formula, case, functional, remark, Al–N bond length [angstrom], Al–Cl(ads) bond length [angstrom]
"AlN(0001), with NH2 on three in four of the top Al atoms and NH3 on the rest", "surface Al atom (bonded to 3 N, and to Cl of the adsorbate; 1.9 Å below the adsorbate-free surface's top heavy atom) beside reacted Si2Cl6 (split into Cl5H2NSi2 (with NH2 from the slab, with no bond to the surface) and Cl (on Al)), coverage 1.00 per nm²", r²SCAN+rVV10, the slab has an unscreened polarization field; other products may be lower, 1.87, 2.23